First-principles data

Formula	System	Theory	Remark	Total IR intensity of their stretching modes before the reaction step (electric field normal to the surface) [km/mol]
α-cristobalite SiO$_{2}$(101) surface with 2.4 trimethylsiloxy and 2.4 OH groups per nm²	those unreacted O-H bonds that were held in place (2 per cell) around the step O-H* + HfCl4 → O-HfCl3* + HCl, 1.6 nm² per periodic cell	finite-field PBEsol	not checked against measurements; one of several forms of this termination; each bond is taken as a local mode	22